When the reaction AlH(hfac)* → Al(hfac)* + H* on Ir(111) (hfac: hexafluoroacetylacetonate) is calculated with rev-vdW-DF2 (remark: this method puts whole depositions too far uphill; a bond is so stretched that an adsorbate may be little more than its pieces), the reaction energy for separately adsorbed reactants and products is 0.06 eV.

When cyclo[CH2CH2CH2CH2CHCH] adsorbed on W(110) is calculated with rev-vdW-DF2, the smallest bond length between C of the adsorbate and W of the surface is 2.19 Å, the smallest bond length between H of the adsorbate and W of the surface is 1.96 Å, the d_max(C-H) within the adsorbate is 1.18 Å and the d_max(C-C) within the adsorbate is 1.54 Å.

When the Fᵢ–Hᵢ center in IGZO [No. 10] (Ga and Zn ordered in rows, charge 0, C1 symmetry, local vibrational mode: the 6th highest of 6) is calculated with r2SCAN (remark: its lab check passed, but had no case like this), the Δω_harm (H→D at the defect) is -45.8 cm⁻¹, the H/D wavenumber ratio in the harmonic approximation on deuteration of the defect is 1.064 and the Δω_harm (¹⁶O → ¹⁸O at an O site 0.97 Å from the defect H) is -29.4 cm⁻¹.

When the Ptᵢ defect in zinc-blende Si₀.₅Ge₀.₅ (ordered alloy, at the energy minimum of the migration path) is calculated with HSE06 (remark: not checked against measurements), the lowest eigenvalue of the elastic dipole tensor in charge state 0 (positive for lattice expansion) is 7.6 eV, the intermediate eigenvalue of the elastic dipole tensor in charge state 0 (positive for lattice expansion) is 8.2 eV and the elastic dipole tensor, max. principal value (q = 0, > 0 for expansion) is 8.2 eV.